Simulation summary

3C-SiC [F-43m], Au on Si's site, 3C polytype, charge +1, spin 1, about C1 symmetry, nucleus: Si with 4 C at 1.87 to 1.88 Å, 1.87 Å from the atom with the most spin; PBEsol on HSE06 geometries (remark: the ground state is unsure; the isotropic part lacks core polarization); ²⁹Si Fermi contact term 6.05 MHz; axial component b of the ²⁹Si hyperfine tensor (A∥ = a + 2b) 0.11 MHz
diamond cubic Si [Fd-3m], Zn on Si's site next to interstitial Co, charge 0, spin 1/2, about Cs symmetry, nucleus: Si with 4 Si at 2.36 to 2.39 Å and 1 Co at 2.81 Å, 2.81 Å from the atom with the most spin, mean of 2 alike; HSE06 hybrid DFT (remark: the ground state is unsure; may be spin-contaminated; the isotropic part lacks core polarization); ²⁹Si Fermi contact term -21.8 MHz; axial component b of the ²⁹Si hyperfine tensor (A∥ = a + 2b) 1.98 MHz